First-principles data

O2/Co(0001)
functional: r2SCAN+rVV10//rev-vdW-DF2
remark: the same calculation in rev-vdW-DF2 missed its lab check; its magnetic state may differ from rev-vdW-DF2's; some starts fell apart, so it may be short-lived
adsorption energy E_ads (negative = bound): -0.85 eV
ΔE_f [H2O(g)/H2(g) reference]: 4.12 eV